transition-state theory on HSE06-D3(BJ)//r2SCAN+rVV10 gives the reaction O-H* + Hf(MeCp)2Me(OMe) → O-Hf(MeCp)2(OMe)* + CH4 (Hf(MeCp)2Me(OMe) = methoxo(methyl)bis(methylcyclopentadienyl)hafnium) on methylated amorphous SiO2 (a model of SiOCH), with 2.8 Si-CH3 and 1.4 OH per nm² (1.45 nm² cell, gas at 10 Pa) (remark: r2SCAN+rVV10 missed its lab check on sticking probabilities; one patch of a glass that a learned potential made; the slab may have a lower form; with estimated vibrations) a log10 of the net rate per site in s⁻¹ at 150 °C, for this reaction in the absence of competing ones of 0.5, a log10 of the net rate per site in s⁻¹ at 250 °C, for this reaction in the absence of competing ones of -0.2, a log10 of the net rate per site in s⁻¹ at 350 °C, for this reaction in the absence of competing ones of -0.6 and a log10 of the net rate per site in s⁻¹ at 450 °C, for this reaction in the absence of competing ones of -0.9.